Simulation summary

When an In atom (bonded to 6 O; 2.56 Å from the defect) at an O vacancy holding two H (charge +2; as one H on metal and a hydroxyl; the missing O was bonded to 2 In and 1 Ga; nearest metals Ga at 1.8 Å, In at 2.1 Å, In at 2.5 Å, Ga at 2.9 Å and Zn at 3.1 Å) in non-crystalline In–Ga–Zn oxide with [In]:[Ga]:[Zn] = 2:3:1 is calculated with LAK on r2SCAN geometries (remark: such values missed their lab check, which had only other elements; a learned potential made the glass), the nuclear quadrupole interaction constant C_Q(¹¹⁵In) is -240 MHz. When an In atom (bonded to 6 O; 3.32 Å from the defect) at interstitial H (charge -1; as H on metal; nearest metals Zn at 1.7 Å, In at 2.0 Å, Zn at 2.5 Å, Zn at 3.2 Å and In at 3.3 Å) in amorphous ternary oxide containing indium and zinc in a mole ratio of 5 to 1 is calculated with HSE06 on r2SCAN geometries (remark: such values missed their lab check, which had only other elements; a learned potential made the glass; usually not the lowest form at this charge), the nuclear quadrupole interaction constant C_Q(¹¹⁵In) is 128 MHz. When an In atom (bonded to 6 O; to 5 O without the defect; 3.51 Å from the defect) at an O vacancy holding one H (charge +1; as H on metal; the missing O was bonded to 3 In; nearest metals In at 2.1 Å, In at 2.2 Å, In at 2.3 Å, In at 3.1 Å and In at 3.2 Å) in In2O3 (amorphous) is calculated with HSE06 on r2SCAN geometries (remark: such values missed their lab check, which had only other elements; a learned potential made the glass), the nuclear quadrupole interaction constant C_Q(¹¹⁵In) is 300 MHz. We ran LAK on r2SCAN geometries on an In atom (bonded to 7 O; 3.72 Å from the defect) at interstitial H (charge +1; as a hydroxyl; nearest metals In at 2.5 Å, In at 2.5 Å, In at 2.7 Å, Ga at 2.7 Å and Ga at 2.7 Å) in amorphous In-Ga oxide (In:Ga = 1:2) (remark: such values missed their lab check, which had only other elements; a learned potential made the glass) and found that its nuclear quadrupole interaction constant C_Q(¹¹⁵In) is -115 MHz. We ran r2SCAN with semicore states on an In atom (bonded to 4 O at 2.01 to 2.08 Å) in non-crystalline In–Ga–Zn oxide with [In]:[Ga]:[Zn] = 3:1:1 (no defects, quench #8) (remark: such values missed their lab check, which had only other elements; a learned potential made the glass) and found that its nuclear quadrupole interaction constant C_Q(¹¹⁵In) is -154 MHz. When an In atom (bonded to 6 O at 2.09 to 2.34 Å) in amorphous ternary oxide containing indium and gallium in a mole ratio of 2 to 1 (no defects, quench #5) is calculated with r2SCAN with semicore states (remark: such values missed their lab check, which had only other elements; a learned potential made the glass; the sign means little, as η is near 1), the nuclear quadrupole interaction constant C_Q(¹¹⁵In) is 178 MHz. We ran r2SCAN with semicore states on an In atom (bonded to 4 O at 2.05 to 2.23 Å) in amorphous ternary oxide containing indium and zinc in a mole ratio of 1 to 2 (no defects, quench #5) (remark: such values missed their lab check, which had only other elements; a learned potential made the glass) and found that its nuclear quadrupole interaction constant C_Q(¹¹⁵In) is 270 MHz. When an In atom (bonded to 5 O at 2.00 to 2.24 Å) in non-crystalline In–Ga–Zn oxide with [In]:[Ga]:[Zn] = 3:2:1 (no defects, quench #6) is calculated with r2SCAN with semicore states (remark: such values missed their lab check, which had only other elements; a learned potential made the glass), the nuclear quadrupole interaction constant C_Q(¹¹⁵In) is -369 MHz. When an In atom (bonded to 5 O; to 4 O without the defect; 2.59 Å from the defect) at interstitial H (charge +1; as a hydroxyl; nearest metals Zn at 2.4 Å, Zn at 2.4 Å, In at 2.6 Å, Ga at 2.7 Å and In at 2.9 Å) in amorphous In-Ga-Zn oxide (In:Ga:Zn = 5:1:6) is calculated with LAK on r2SCAN geometries (remark: such values missed their lab check, which had only other elements; a learned potential made the glass), the nuclear quadrupole interaction constant C_Q(¹¹⁵In) is 286 MHz. When an In atom (bonded to 6 O; 2.98 Å from the defect) at interstitial H (charge -1; as H on metal; nearest metals Ga at 1.6 Å, In at 2.3 Å, In at 3.0 Å, Ga at 3.4 Å and In at 3.5 Å) in amorphous In-Ga oxide (In:Ga = 3:1) is calculated with HSE06 on r2SCAN geometries (remark: such values missed their lab check, which had only other elements; a learned potential made the glass; usually not the lowest form at this charge; includes a lasting rearrangement of the glass), the nuclear quadrupole interaction constant C_Q(¹¹⁵In) is -204 MHz. When an In atom (bonded to 5 O; 3.65 Å from the defect) at an O vacancy with one H 2.6 Å away (charge -1; as H on metal; the missing O was bonded to 3 In; the metals nearest to the vacant site are In at 1.9 Å, In at 2.2 Å, In at 2.3 Å, In at 2.9 Å and Zn at 3.2 Å) in non-crystalline In–Ga–Zn oxide with [In]:[Ga]:[Zn] = 10:1:1 is calculated with HSE06 on r2SCAN geometries (remark: such values missed their lab check, which had only other elements; a learned potential made the glass; it may ionize in a larger cell; metals trap two of the electrons, and in HSE06 such forms are almost never as stable as charge +1), the nuclear quadrupole interaction constant C_Q(¹¹⁵In) is -154 MHz. When an In atom (bonded to 6 O; 3.00 Å from the defect) at interstitial H (charge +1; as a hydroxyl; nearest metals Ga at 2.5 Å, Ga at 2.5 Å, Zn at 2.9 Å, In at 3.0 Å and In at 3.9 Å) in amorphous In-Ga-Zn oxide (In:Ga:Zn = 1:2:1) is calculated with LAK on r2SCAN geometries (remark: such values missed their lab check, which had only other elements; a learned potential made the glass), the nuclear quadrupole interaction constant C_Q(¹¹⁵In) is 215 MHz. When an In atom (with a share of the trapped electrons; neighbours O at 2.06, 2.18 and 2.20 Å; nearest metal In at 2.79 Å; 2.01 Å from the defect) at an O vacancy (charge 0; the missing O was bonded to 4 In; nearest metals In at 2.0 Å, In at 2.1 Å, In at 2.5 Å, In at 2.7 Å and Ga at 3.4 Å) in amorphous In-Ga-Zn oxide (In:Ga:Zn = 4:1:1) is calculated with LAK on r2SCAN geometries (remark: such values missed their lab check, which had only other elements; a learned potential made the glass), the nuclear quadrupole interaction constant C_Q(¹¹⁵In) is -343 MHz and the EFG asymmetry parameter η is 0.44. We ran LAK on r2SCAN geometries on an In atom (bonded to 6 O at 2.12 to 2.52 Å) in amorphous ternary oxide containing indium and zinc in a mole ratio of 2 to 1 (no defects, quench #8) (remark: such values missed their lab check, which had only other elements; a learned potential made the glass; the sign means little, as η is near 1) and found that its nuclear quadrupole interaction constant C_Q(¹¹⁵In) is 105 MHz. We ran LAK on r2SCAN geometries on an In atom (bonded to 6 O; 3.83 Å from the defect) at an O vacancy holding one H (charge -1; as H on metal; the missing O was bonded to 1 In and 2 Zn; nearest metals Zn at 1.8 Å, In at 1.9 Å, Zn at 1.9 Å, In at 3.1 Å and Ga at 3.5 Å) in non-crystalline In–Ga–Zn oxide with [In]:[Ga]:[Zn] = 3:1:2 (remark: such values missed their lab check, which had only other elements; a learned potential made the glass; it may ionize in a larger cell; metals trap two of the electrons, and in HSE06 such forms are almost never as stable as charge +1) and found that its nuclear quadrupole interaction constant C_Q(¹¹⁵In) is -201 MHz. When an In atom (bonded to 5 O; 3.68 Å from the defect) at an O vacancy holding one H (charge +1; as H on metal; the missing O was bonded to 4 Zn; nearest metals Zn at 1.9 Å, Zn at 2.0 Å, Zn at 2.1 Å, Zn at 2.7 Å and Zn at 3.4 Å) in amorphous ternary oxide containing indium and zinc in a mole ratio of 1 to 3 is calculated with LAK on r2SCAN geometries (remark: such values missed their lab check, which had only other elements; a learned potential made the glass; the sign means little, as η is near 1), the nuclear quadrupole interaction constant C_Q(¹¹⁵In) is -211 MHz. We ran HSE06 on r2SCAN geometries on an In atom (bonded to 5 O; 3.77 Å from the defect) at interstitial H (charge -1; as H on metal; nearest metals Ga at 1.6 Å, Ga at 1.6 Å, Ga at 2.5 Å, Ga at 3.1 Å and Ga at 3.3 Å) in non-crystalline In–Ga–Zn oxide with [In]:[Ga]:[Zn] = 1:4:1 (remark: such values missed their lab check, which had only other elements; a learned potential made the glass; usually not the lowest form at this charge; includes a lasting rearrangement of the glass) and found that its nuclear quadrupole interaction constant C_Q(¹¹⁵In) is -140 MHz. We ran HSE06 on r2SCAN geometries on an In atom (bonded to 4 O and 1 H; to 5 O without the defect; 2.22 Å from the defect) at an O vacancy holding two H (charge +2; as one H on metal and a hydroxyl; the missing O was bonded to 2 In and 2 Ga; nearest metals Ga at 2.0 Å, In at 2.3 Å, Ga at 2.3 Å, In at 3.0 Å and In at 3.3 Å) in amorphous In-Ga oxide (In:Ga = 1:1) (remark: such values missed their lab check, which had only other elements; a learned potential made the glass; the sign means little, as η is near 1) and found that its nuclear quadrupole interaction constant C_Q(¹¹⁵In) is 267 MHz. When an In atom (bonded to 6 O; 2.77 Å from the defect) at interstitial H (charge +1; as a hydroxyl; nearest metals Ga at 2.4 Å, Ga at 2.5 Å, Ga at 2.6 Å, In at 2.8 Å and Ga at 2.8 Å) in amorphous In-Ga oxide (In:Ga = 1:5) is calculated with r2SCAN (remark: such values missed their lab check, which had only other elements; a learned potential made the glass), the nuclear quadrupole interaction constant C_Q(¹¹⁵In) is -120 MHz and the EFG asymmetry parameter η is 0.76. We ran r2SCAN on an In atom (bonded to 5 O; to 6 O without the defect; 2.39 Å from the defect) at an O vacancy (charge +2; the missing O was bonded to 1 In, 1 Ga and 1 Zn; nearest metals Ga at 1.8 Å, Zn at 2.1 Å, In at 2.4 Å, Zn at 3.3 Å and In at 3.4 Å) in amorphous In-Ga-Zn oxide (In:Ga:Zn = 5:1:3) (remark: such values missed their lab check, which had only other elements; a learned potential made the glass) and found that its nuclear quadrupole interaction constant C_Q(¹¹⁵In) is 134 MHz and its EFG asymmetry parameter η is 0.31. When an In atom (bonded to 4 O; to 5 O without the defect; 2.54 Å from the defect) at an O vacancy holding one H (charge +1; as H on metal; the missing O was bonded to 1 In, 1 Ga and 2 Zn; nearest metals Ga at 1.8 Å, Zn at 2.0 Å, In at 2.5 Å, Zn at 2.6 Å and Ga at 3.2 Å) in non-crystalline In–Ga–Zn oxide with [In]:[Ga]:[Zn] = 1:1:4 is calculated with r2SCAN (remark: such values missed their lab check, which had only other elements; a learned potential made the glass), the nuclear quadrupole interaction constant C_Q(¹¹⁵In) is 266 MHz and the EFG asymmetry parameter η is 0.43. When an In atom (bonded to 6 O; 3.77 Å from the defect) at an O vacancy (charge 0; the missing O was bonded to 2 Ga and 1 Zn; nearest metals Ga at 1.3 Å, Zn at 1.9 Å, Ga at 2.7 Å, Zn at 2.8 Å and In at 3.4 Å) in non-crystalline In–Ga–Zn oxide with [In]:[Ga]:[Zn] = 2:1:2 is calculated with LAK on r2SCAN geometries (remark: such values missed their lab check, which had only other elements; a learned potential made the glass; includes a lasting rearrangement of the glass), the nuclear quadrupole interaction constant C_Q(¹¹⁵In) is -93 MHz. When an In atom (bonded to 6 O; 2.50 Å from the defect) at interstitial H (charge -1; as a hydroxyl; nearest metals In at 2.5 Å, In at 2.5 Å, In at 2.7 Å, Zn at 2.8 Å and In at 2.9 Å) in amorphous ternary oxide containing indium and zinc in a mole ratio of 1 to 1 is calculated with r2SCAN (remark: such values missed their lab check, which had only other elements; a learned potential made the glass; it may ionize in a larger cell; metals trap two of the electrons, and in HSE06 such forms are almost never as stable as charge +1), the nuclear quadrupole interaction constant C_Q(¹¹⁵In) is 135 MHz and the EFG asymmetry parameter η is 0.68. We ran r2SCAN on an In atom (bonded to 5 O; to 6 O without the defect; 2.28 Å from the defect) at an O vacancy with one H 2.6 Å away (charge -1; as H on metal; the missing O was bonded to 3 In and 1 Zn; the metals nearest to the vacant site are In at 1.8 Å, Zn at 2.3 Å, In at 2.3 Å, In at 2.6 Å and Zn at 2.8 Å) in non-crystalline In–Ga–Zn oxide with [In]:[Ga]:[Zn] = 2:1:3 (remark: such values missed their lab check, which had only other elements; a learned potential made the glass; it may ionize in a larger cell; metals trap two of the electrons, and in HSE06 such forms are almost never as stable as charge +1; the sign means little, as η is near 1) and found that its nuclear quadrupole interaction constant C_Q(¹¹⁵In) is 125 MHz and its EFG asymmetry parameter η is 0.92.